Calculated properties

When the exchange reaction MoO₂Br₂(g) + SiCl(CH₃)₃(g) → MoO₂BrCl(g) + SiBr(CH₃)₃(g) is calculated with transition-state theory with Eckart tunneling on PW6B95-D3(BJ)//ωB97X-D3(BJ) (remark: not checked against measurements), the log10 of the rate constant in cm³ molecule⁻¹ s⁻¹ (100 °C, high-pressure limit) is -29.8, the log10 of the rate constant in cm³ molecule⁻¹ s⁻¹ (200 °C, high-pressure limit) is -26.8, the log10 of the rate constant in cm³ molecule⁻¹ s⁻¹ (300 °C, high-pressure limit) is -24.8 and the log10 of the rate constant in cm³ molecule⁻¹ s⁻¹ (400 °C, high-pressure limit) is -23.4.
When the exchange reaction Al(CH₃)₂Cl(g) + SiF₄(g) → Al(CH₃)ClF(g) + SiF₃CH₃(g) is calculated with transition-state theory with Eckart tunneling on CCSD(T)//ωB97X-D3(BJ) (remark: not checked against measurements), the log10 of the rate constant in cm³ molecule⁻¹ s⁻¹ (100 °C, high-pressure limit) is -22.5, the log10 of the rate constant in cm³ molecule⁻¹ s⁻¹ (200 °C, high-pressure limit) is -20.9, the log10 of the rate constant in cm³ molecule⁻¹ s⁻¹ (300 °C, high-pressure limit) is -19.8 and the log10 of the rate constant in cm³ molecule⁻¹ s⁻¹ (400 °C, high-pressure limit) is -19.0.
When the gas-phase ligand exchange WH2Cp2 + TiCl4 → WHCp2Cl + TiHCl3 is calculated with transition-state theory with Eckart tunneling on r2SCAN-D4//ωB97X-D3(BJ) (remark: not checked against measurements), the log10 of the rate constant in cm³ molecule⁻¹ s⁻¹ (100 °C, high-pressure limit) is -28.3, the log10 of the rate constant in cm³ molecule⁻¹ s⁻¹ (200 °C, high-pressure limit) is -25.6, the log10 of the rate constant in cm³ molecule⁻¹ s⁻¹ (300 °C, high-pressure limit) is -23.9 and the log10 of the rate constant in cm³ molecule⁻¹ s⁻¹ (400 °C, high-pressure limit) is -22.6.
We ran transition-state theory with Eckart tunneling on ωB97M-V//ωB97X-D3(BJ) on the gas-phase addition MoO2(acac)2 + Si2H6 → MoO(SiH3O)(SiH3)(acac)2 (acac: acetylacetonate) (remark: not checked against measurements; a lower saddle may exist; may be far slower at low pressure) and found that its log10 of the rate constant in cm³ molecule⁻¹ s⁻¹ (100 °C, high-pressure limit) is -39.7, its log10 of the rate constant in cm³ molecule⁻¹ s⁻¹ (200 °C, high-pressure limit) is -34.7, its log10 of the rate constant in cm³ molecule⁻¹ s⁻¹ (300 °C, high-pressure limit) is -31.4 and its log10 of the rate constant in cm³ molecule⁻¹ s⁻¹ (400 °C, high-pressure limit) is -29.0.
We ran transition-state theory with Eckart tunneling on r2SCAN-D4//ωB97X-D3(BJ) on the reaction of GeCl(OH)₃ with H₂O to form Ge(OH)₄ and HCl in the gas phase (remark: the same calculation in ωB97M-V missed its lab check on rates) and found that its log10 of the rate constant in cm³ molecule⁻¹ s⁻¹ (100 °C, high-pressure limit) is -19.9, its log10 of the rate constant in cm³ molecule⁻¹ s⁻¹ (200 °C, high-pressure limit) is -18.8, its log10 of the rate constant in cm³ molecule⁻¹ s⁻¹ (300 °C, high-pressure limit) is -18.1 and its log10 of the rate constant in cm³ molecule⁻¹ s⁻¹ (400 °C, high-pressure limit) is -17.6.
When the gas-phase ligand exchange HfCl4 + GeH4 → HfHCl3 + GeH3Cl is calculated with transition-state theory with Eckart tunneling on r2SCAN-D4//ωB97X-D3(BJ) (remark: not checked against measurements), the log10 of the rate constant in cm³ molecule⁻¹ s⁻¹ (100 °C, high-pressure limit) is -33.4, the log10 of the rate constant in cm³ molecule⁻¹ s⁻¹ (200 °C, high-pressure limit) is -29.1, the log10 of the rate constant in cm³ molecule⁻¹ s⁻¹ (300 °C, high-pressure limit) is -26.3 and the log10 of the rate constant in cm³ molecule⁻¹ s⁻¹ (400 °C, high-pressure limit) is -24.2.
We ran transition-state theory with Eckart tunneling on CCSD(T)//ωB97X-D3(BJ) on the reaction of TiI₄ with CH₃SH to form Ti(CH₃S)I₃ and HI in the gas phase (remark: the same calculation in ωB97M-V missed its lab check on rates; its basis overbinds saddles with such heavy atoms, so the barrier is probably too low) and found that its log10 of the rate constant in cm³ molecule⁻¹ s⁻¹ (100 °C, high-pressure limit) is -24.8, its log10 of the rate constant in cm³ molecule⁻¹ s⁻¹ (200 °C, high-pressure limit) is -22.4, its log10 of the rate constant in cm³ molecule⁻¹ s⁻¹ (300 °C, high-pressure limit) is -20.8 and its log10 of the rate constant in cm³ molecule⁻¹ s⁻¹ (400 °C, high-pressure limit) is -19.7.
We ran transition-state theory with Eckart tunneling on CCSD(T)//ωB97X-D3(BJ) on the reaction of GeCl₄ with HN(CH₃)₂ to form GeCl₃N(CH₃)₂ and HCl in the gas phase (remark: the same calculation in ωB97M-V missed its lab check on rates; its basis overbinds saddles with such heavy atoms, so the barrier is probably too low) and found that its log10 of the rate constant in cm³ molecule⁻¹ s⁻¹ (100 °C, high-pressure limit) is -17.9, its log10 of the rate constant in cm³ molecule⁻¹ s⁻¹ (200 °C, high-pressure limit) is -17.2, its log10 of the rate constant in cm³ molecule⁻¹ s⁻¹ (300 °C, high-pressure limit) is -16.8 and its log10 of the rate constant in cm³ molecule⁻¹ s⁻¹ (400 °C, high-pressure limit) is -16.4.
We ran transition-state theory with Eckart tunneling on PW6B95-D3(BJ)//ωB97X-D3(BJ) (ωB97X-V for some structures) on the exchange reaction WH₂(O)Cl₂(g) + SiH₄(g) → WH₃(O)Cl(g) + SiH₃Cl(g) (remark: not checked against measurements) and found that its log10 of the rate constant in cm³ molecule⁻¹ s⁻¹ (100 °C, high-pressure limit) is -23.8, its log10 of the rate constant in cm³ molecule⁻¹ s⁻¹ (200 °C, high-pressure limit) is -21.6, its log10 of the rate constant in cm³ molecule⁻¹ s⁻¹ (300 °C, high-pressure limit) is -20.2 and its log10 of the rate constant in cm³ molecule⁻¹ s⁻¹ (400 °C, high-pressure limit) is -19.2.
We ran transition-state theory with Eckart tunneling on r2SCAN-D4//ωB97X-D3(BJ) on the reaction of Si(OCH₃)₄ with N₂H₄ to form Si(NHNH₂)(OCH₃)₃ and CH₃OH in the gas phase (remark: the same calculation in ωB97M-V missed its lab check on rates) and found that its log10 of the rate constant in cm³ molecule⁻¹ s⁻¹ (100 °C, high-pressure limit) is -28.6, its log10 of the rate constant in cm³ molecule⁻¹ s⁻¹ (200 °C, high-pressure limit) is -25.7, its log10 of the rate constant in cm³ molecule⁻¹ s⁻¹ (300 °C, high-pressure limit) is -23.8 and its log10 of the rate constant in cm³ molecule⁻¹ s⁻¹ (400 °C, high-pressure limit) is -22.3.
When the gas-phase ligand exchange Mo(CH2CHCH2)Cp(CO)2 + Al(C2H5)3 → Mo(C2H5)Cp(CO)2 + Al(CH2CHCH2)(C2H5)2 is calculated with transition-state theory with Eckart tunneling on PBE0-D3(BJ)//ωB97X-D3(BJ) (remark: not checked against measurements), the log10 of the rate constant in cm³ molecule⁻¹ s⁻¹ (100 °C, high-pressure limit) is -31.3, the log10 of the rate constant in cm³ molecule⁻¹ s⁻¹ (200 °C, high-pressure limit) is -28.1, the log10 of the rate constant in cm³ molecule⁻¹ s⁻¹ (300 °C, high-pressure limit) is -25.9 and the log10 of the rate constant in cm³ molecule⁻¹ s⁻¹ (400 °C, high-pressure limit) is -24.4.
When the gas-phase ligand exchange via proton transfer VCl₄ + HN(CH₃)₂ → V(N(CH₃)₂)Cl₃ + HCl is calculated with transition-state theory with Eckart tunneling on ωB97M-V//ωB97X-D3(BJ) (remark: this method missed its lab check on rates), the log10 of the rate constant in cm³ molecule⁻¹ s⁻¹ (100 °C, high-pressure limit) is -17.6, the log10 of the rate constant in cm³ molecule⁻¹ s⁻¹ (200 °C, high-pressure limit) is -16.9, the log10 of the rate constant in cm³ molecule⁻¹ s⁻¹ (300 °C, high-pressure limit) is -16.4 and the log10 of the rate constant in cm³ molecule⁻¹ s⁻¹ (400 °C, high-pressure limit) is -15.9.